| Crystal | Symmetry | Case | Theory | Volume [Å3/atom] |
|---|---|---|---|---|
| KAlSe<sub>2</sub> | I-42d, tetragonal | - | PBEsol | 28.0 |
| YSb<sub>2</sub>O<sub>4</sub>Cl | P4/mmm, tetragonal | - | SevenNet-l3i5 (machine-learned potential) | 16.0 |
| C2H6Zn | P21/c | at 8 GPa | LDA | 6.5 |
| ScRhGe | P-62m, hexagonal | -1.6% uniaxial deformation along [11-20] | HSE06 | 16.2 |